Calculated properties

beta-gallium oxide (space group #12), Ce substituting for Ga (CeGa), octahedral Ga site, charge +1, no free-carrier scattering, 1e20 defects/cm³ / PBEsol (partly with r²SCAN force constants) + T-matrix and Boltzmann transport (remark: the same calculation in r2SCAN missed its lab check on dopants that give free carriers; the defect's scattering is probably a little low; the longest shear waves are probably too slow) / mean phonon-defect scattering rate from the force-constant change alone (1 THz): 0.85 ns⁻¹
rhombohedral indium gallium zinc oxide (space group #160), Sb substituting for Zn (SbZn), ordered model, charge +3, no free-carrier scattering, 1e20 defects/cm³ / PBEsol (partly with r²SCAN force constants) + T-matrix and Boltzmann transport (remark: the same calculation in r2SCAN missed its lab check on dopants that give free carriers; the defect's scattering is probably a little low; the real, disordered material conducts heat much less well) / mean phonon-defect scattering rate from the force-constant change alone (0.5 THz): 0.047 ns⁻¹ / mean phonon-defect scattering rate from the force-constant change alone (1 THz): 1.0 ns⁻¹